We ran r2SCAN on the nickel platinum selenide NiPt2Se4 in Fd-3m and found that its V_zz(Ni) is 0.00 ×10²¹ V/m², its V_zz(Se) is -2.31 ×10²¹ V/m² and its Se-site field-gradient asymmetry parameter is 0.00.
We ran r2SCAN+U on PtMnAsO6 in C2/c and found that its As quadrupolar coupling magnitude is 30.4 MHz and its max. NQR freq. (As) is 15.8 MHz.
We ran r2SCAN on Y4RhAl12 intermetallic in Im-3m and found that its average partial charge on yttrium by Bader partitioning is 1.38 e, its average partial charge on rhodium by Bader partitioning is -3.56 e and its average partial charge on aluminum by Bader partitioning is -0.16 e.
We ran r2SCAN on Hf2Pt2AlBi intermetallic in I-42d and found that its bandgap pressure coefficient α_P is 13.6 meV/GPa, its calculated hydrostatic deformation potential of the gap (dE_g/dlnV) is -1.91 eV, its calculated V(∂E_g^dir/∂V) is -1.91 eV and its inverse volume compressibility is 141 GPa.
We ran r2SCAN on TbTmMgS4 in Imma and found that its hole effective mass along the b axis is 1.2 m₀, its effective mass of holes in the c direction is 1.2 m₀ and its hole effective mass along the a axis is 1.3 m₀.
When the iron tantalum selenide FeTaSe4 in P2/m is calculated with r2SCAN+rVV10, the nearest-neighbour bond length d(Fe–Se) is 2.52 Å and the nearest-neighbour bond length d(Ta–Se) is 2.56 Å.
We ran r2SCAN on the scandium magnesium germanide ScMgGe in Pnma and found that its bare plasma frequency ω_pl is 2.97 eV, its v_F,rms is 3.54 ×10⁵ m/s, its product of resistivity and mean free path is 21.0 ×10⁻¹⁶ Ω m², its plasma frequency along the direction where it is lowest is 2.44 eV, its largest intraband plasma frequency is 3.23 eV and its ρλ along the most favorable axis is 18.9 ×10⁻¹⁶ Ω m².
We ran HSE06 on Cd4SeF6 in R-3m and found that its calculated smallest direct gap is 1.29 eV, its calculated band-gap energy (incl. SOC) is 1.14 eV and its calculated minimum direct band gap with spin-orbit coupling is 1.14 eV.
When La4AsS3 in Pm-3m is calculated with r2SCAN+rVV10, the bare plasma frequency ω_pl is 4.74 eV, the v_F,rms is 7.12 ×10⁵ m/s and the product of resistivity and mean free path is 15.8 ×10⁻¹⁶ Ω m².
We ran r2SCAN on the actinium silver fluoride AcAg2F6 in C2/m and found that its electronic DOS at the Fermi energy is 0.32 per eV per atom.
When Mn4OF8 in Cc is calculated with r2SCAN+U shifted to the HSE06 gap, the principal refractive index at 589 nm (27° from a) is 1.61, the RI at 589 nm (along b) is 1.76 and the refractive index at 589 nm at 31° to the c axis is 1.89.
When the niobium tin antimonide NbSnSb in Fmmm is calculated with r2SCAN, the 11 component of the elastic stiffness tensor in Voigt notation is 206 GPa, the 12 component of the elastic stiffness tensor in Voigt notation is 73.8 GPa, the 13 component of the elastic stiffness tensor in Voigt notation is 58.1 GPa, the 22 component of the elastic stiffness tensor in Voigt notation is 216 GPa, the 23 component of the elastic stiffness tensor in Voigt notation is 65.5 GPa and the 33 component of the elastic stiffness tensor in Voigt notation is 205 GPa.